Simulation summary

L10 NiFe (space group P4/mmm, no. 123), (1 1 0) surface, 7.0 Å thick film | DFT-PBEsol | workfunction: 4.76 eV
MgAg3 (space group I4/mmm), (100) surface, 4.1 Å film | DFT-PBEsol | workfunction: 4.19 eV
ZrTiSi4 (space group Amm2, no. 38), (0 1 0) surface, 5.4 Å thick film | DFT-PBE | workfunction: 4.37 eV
Ni2GaAs (space group Pmn21, no. 31), (1 0 0) surface, 6.9 Å thick film | DFT-PBEsol | workfunction: 4.75 eV
TiSnSe4 (space group P2/m, no. 10), isolated sheet, thickness 1 layer | r2SCAN+SOC | workfunction: 5.87 eV
AuTlSe2 (space group I-4m2, no. 119), (1 0 0) surface, 9.1 Å thick film | DFT (LDA) (remark: doubtful: the cells may differ in a second way, such as a distortion that only some of them made, so their differences needn't come from the stated change) | workfunction: 4.89 eV
HfSn3S4Se2Te2, isolated sheet | DFT-PBE (remark: doubtful) | workfunction: 5.17 eV
Rh2O3 (space group R-3c), (0001) surface, 4.7 Å film | DFT (LDA) | workfunction: 5.45 eV
RhNiAs (space group P4/nmm, no. 129), (1 0 0) surface, 5.3 Å thick film | DFT-r2SCAN | workfunction: 4.94 eV
HfTiSi2 (space group R-3m, no. 166), (11-20) surface, 7.6 Å thick film | DFT-PBEsol | workfunction: 4.35 eV
FeVSi2 (space group P21), (100) surface, 4.6 Å film | DFT-PBE (remark: doubtful) | workfunction: 4.54 eV
Ti2VCN2 (space group P3m1, no. 156), (11-20) surface, 5.9 Å thick film | DFT-PBEsol | workfunction: 3.76 eV
ZrTiN2 (space group R-3m, no. 166), (11-20) surface, 7.8 Å thick film | DFT-PBE | workfunction: 2.74 eV
NiTi2 (space group Fm-3m, no. 225), (1 1 1) surface, 13.5 Å thick film | DFT-PBE | workfunction: 2.95 eV
TaVN2 (space group P-6m2), (11-20) surface, 5.7 Å film | DFT-PBEsol | workfunction: 4.22 eV
FeSi-type RuSi, (0 0 1) surface, 4.7 Å thick film | DFT-PBE | workfunction: 4.57 eV
Ag (space group R-3m, no. 166), (11-20) surface, 4.3 Å thick film | DFT-PBEsol | workfunction: 4.38 eV; vs experimental value: Ag (Fm-3m): work function = 4.7 eV (clean surface)
VTaC2 (space group R-3m), (10-10) surface, 5.2 Å film | DFT (LDA) | workfunction: 4.55 eV
W2Ag (space group Fmmm), (001) surface, 20.8 Å film | DFT (LDA) | workfunction: 5.92 eV
SnCSi6 (space group R3m), (11-20) surface, 7.5 Å film | PBEsol+SOC | workfunction: 4.51 eV
NbW (space group Cmme, no. 67), (0 1 0) surface, 4.6 Å thick film | DFT-PBE | workfunction: 4.51 eV
β-SbO2 (space group C2/c, no. 15), (0 0 1) surface, 11.8 Å thick film | r2SCAN+rVV10 | workfunction: 5.29 eV
PbS, thin film exposing the (001) face, ~15 Å thick, outermost Pb replaced by Zn | DFT-r2SCAN | workfunction: 5.30 eV
eta-AuSn4 (space group Ccce, no. 68), (0 0 1) surface, 13.3 Å thick film | DFT-PBEsol | workfunction: 4.30 eV